First-principles data

Compound	Symmetry	System	Theory	Remark	Nearest-neighbor Fe–C distance (4 C atoms) [Å]	Spring constant along the Fe–C axis for each of the 4 nearest C atoms [eV/Å²]
3C-silicon carbide	F-43m, No. 216	Fe substitutional on Si (Fe(Si)), charge state +1, 1 unpaired electron	HSE	from a small supercell, whose images affect the defect strongly	1.89	8.4